Calculated properties

## RhH(CO)4 + HI → RhI(CO)4 + H2 (gas-phase protonolysis)
transition-state theory with Eckart tunneling on ωB97M-V//ωB97X-D3(BJ) results
remark: this method missed its lab check on rates
log10 of the reaction probability per collision (100 °C, high-pressure limit): -19.1
log10 of the reaction probability per collision (200 °C, high-pressure limit): -15.8
log10 of the reaction probability per collision (300 °C, high-pressure limit): -13.6
log10 of the reaction probability per collision (400 °C, high-pressure limit): -12.0